First-principles data

When Zn3CoHf4 in No. 123 is calculated with r²SCAN, the ρλ along the worst axis is 32.0 ×10⁻¹⁶ Ω m² and the spin polarization of the current is 11 %.

We ran r²SCAN on SnTiSe in No. 129 and found that its logarithmic derivative of the magnetic moment with respect to volume is 11.8 and its bulk modulus B is 92.3 GPa.

We ran r²SCAN on Ir2RuFe in No. 123 and found that its magnitude of ms(Fe) with SOC is 3.06 Bohr magnetons.

When C9H10N4O3 in P-1 is calculated with r2SCAN+rVV10, the N 2p orbital occupancy per atom is 3.5 and the VBM-referenced center of mass of the occupied N 2p partial DOS is -5.63 eV.